Computed values

r²SCAN predicts that Ac₂CdO₄ [Fd3̄m] (spin polarization neglected) has a formation energy of -2.7 eV per atom.
r²SCAN gives UZrC₂ [R3̄m] (remark: the crystal is unstable) an energy given off in reacting with ice of 3.66 eV per molecule.
r2SCAN linear response predicts that CsTiCl₄ [P4/mmm] has a magnon bandwidth by linear response of 71 meV, a Curie-Weiss temperature by linear response of -134 K, a magnon speed by linear response of 37.2 km/s and a mean-field Néel temperature by linear response of 131 K.
GGA-PBEsol predicts that LuAcO₃ [I4/mcm] has a volume of 15 Å³ per atom.